Computed values

Zn3MgO4 (No. 25), (001)-plane biaxial strain: -1% | DFT (PBEsol) (remark: doubtful) | average ε_∞: 4.478 | polarization-averaged long-wavelength refractive index: 2.116
Al8Se7S (No. 6) | HSE06@PBE | computed lowest direct bandgap: 1.907 eV
zinc-blende ZnSe (F-43m) | RPBE | computed band gap: 1.2 eV; vs lab value: band gap = 2.8 eV (cubic)
ScLiBa2O4 (No. 123), (001)-plane biaxial strain: -1% | RPBE | hole effective mass (harmonic mean over directions): 0.946 m₀
Y2SSe2 (No. 187) | DFT (PBE) | length of lattice vector a: 4.376 Å | c lattice constant: 9.061 Å | theoretical density: 4.064 g/cm3 | mean NN distance: 2.775 Å
Mg3HgS3Te (No. 8) | SevenNet-l3i5 (machine-learned potential) | VRH shear modulus G: 15.99 GPa | E_Hill: 42.96 GPa
Zr2Ba3S4Te3 (No. 107), P = 2 GPa | DFT (PBE) | atomic volume: 31 Å3/atom
SnNiCuPd (No. 216), P = 5 GPa | DFT (PBE) | atomic volume: 14 Å3/atom